DFT results

1. Y3Sb2Se (P-3m1, no. 164), S_Se, substitution level 1/4: PBEsol energy of substitution -0.30 eV
2. SrHfO3 (Pnma), K substituting for Sr, 1 in 8: r2SCAN energy of substitution 4.94 eV